amorphous In-Ga oxide (In:Ga = 1:1), O atom (bonded to 1 In and 2 Ga; 3.57 Å from the defect) at interstitial H (charge -1; as H on metal; nearest metals Ga at 1.7 Å, In at 2.0 Å, Ga at 2.7 Å, In at 3.3 Å and In at 3.3 Å)
functional: HSE06 on r2SCAN geometries
remark: such values missed their lab check; a learned potential made the glass; usually not the lowest form at this charge
¹⁷O NMR quadrupolar coupling parameter C_Q: 6.31 MHz

a-InGaZnO (In:Ga:Zn = 1:1:4), Zn atom (neighbours O at 1.93, 1.95 and 1.95 Å; nearest metal Zn at 2.85 Å; 1.87 Å from the defect) at an O vacancy (charge +1; the missing O was bonded to 4 Zn; nearest metals Zn at 1.9 Å, Zn at 1.9 Å, Zn at 2.7 Å, Zn at 2.7 Å and Zn at 3.4 Å)
functional: HSE06 on r2SCAN geometries
remark: a learned potential made the glass; it may ionize in a larger cell; this form is never the stable one in HSE06
integrated s spin density within the atom's PAW sphere: 0.028 electrons
p contribution to the atom's net spin in its projector augmented-wave (PAW) sphere: 0.034 electrons
d contribution to the atomic spin moment inside the PAW sphere: 0.015 electrons

the gas-phase dissociative electron attachment e⁻ + NEt3 → CH3CHN(CH2CH3)2⁻ + H, parent molecule: triethylamine
functional: CCSD(T)//ωB97X-D3(BJ)
remark: not checked against measurements
thermodynamic threshold (T = 0 K): 4.02 eV

β-trisilicon tetranitride (P63/m, #176), Mg incorporated on the Si sublattice (MgSi), charge q = 0, electron spin 1, symmetry ≈ Cs
functional: DD-PBE0 on HSE06 geometries
net unpaired spin on all magnesium atoms combined: 0.00 electrons
net unpaired spin on all nitrogen atoms combined: 2.00 electrons
net unpaired spin on all silicon atoms combined: 0.00 electrons

HfZrO4 (Pc), vacancy of O next to a vacancy of O, an ordered alloy, in its lowest form at each charge
functional: r2SCAN
remark: not checked against measurements
relaxation volume in charge state +2 with the Fermi level at the valence band maximum: -2.1 Å³
V_rel (q = +2, E_F = CBM): 2.1 Å³
slope of defect formation energy vs. (001) biaxial tensile strain, charge state +2, Fermi level at VBM: 50 meV/%
formation energy strain slope, uniaxial tension ∥ [100], q = +2, E_F − E_VBM = 0: 7 meV/%

YAgSn (P63mc, #186), r²SCAN geometry
functional: PBEsol
ballistic conductance per unit area across the (0001) plane: 0.0769 ×10¹⁵ S/m²
ballistic conductance per unit area across the (10-10) plane: 0.121 ×10¹⁵ S/m²
ballistic conductance per unit area across the (11-20) plane: 0.125 ×10¹⁵ S/m²
ballistic conductance per unit area across the (10-11) plane: 0.114 ×10¹⁵ S/m²

PbTiO3 with the perovskite structure, (001) epilayer, biaxial strain -1%, SG Cm
functional: PBEsol
remark: not checked against measurements; functionals give different space groups
lowest zone-center optical phonon frequency of the 20-atom cell without LO-TO splitting: 43 1/cm
ω_max(Γ) (optical modes, 20-atom cell, no LO-TO splitting): 792 1/cm

the gas-phase protolysis MoH2Cp2 + N2H4 → MoH(NH2NH)Cp2 + H2
functional: r2SCAN-D4//ωB97X-D3(BJ)
remark: the same calculation in ωB97M-V missed its lab check on activation energies; one step's saddle wasn't found in DFT
ΔH_TS (298 K, singlet, step 1 of 2, vs. separated reactants): 242.4 kJ/mol

gas-phase electron-impact dissociative ionization IrHCl + e⁻ → H⁺ + IrCl + 2e⁻
functional: CCSD(T)//ωB97X-D3(BJ)
remark: not checked against measurements
thermodynamic threshold (T = 0 K): 16.53 eV

gas-phase dissociation Rh(allyl)2 → Rh(allyl) + allyl
functional: CCSD(T)//ωB97X-D3(BJ)
remark: not checked against measurements
dissociation energy at 0 K: 2.64 eV

clean (110) surface of RuAl, reacted SiH(NMe2)3 (split into C6H18N3Si (on Ru) and H (on Ru)), coverage = 1.00/nm2
functional: r2SCAN on r2SCAN+rVV10 geometries
remark: other products may be lower
work function of the adsorbate-covered surface: 3.69 eV

amorphous GaZnO_x (Ga/Zn = 1/2), O atom (bonded to 4 Zn; 2.81 Å from the defect) at interstitial H (charge +1; as a hydroxyl; nearest metals Zn at 2.5 Å, Zn at 2.5 Å, Zn at 2.5 Å, Zn at 2.9 Å and Ga at 2.9 Å)
functional: LAK on r2SCAN geometries
remark: such values missed their lab check; a learned potential made the glass; the sign means little, as η is near 1
¹⁷O NMR quadrupolar coupling parameter C_Q: -2.11 MHz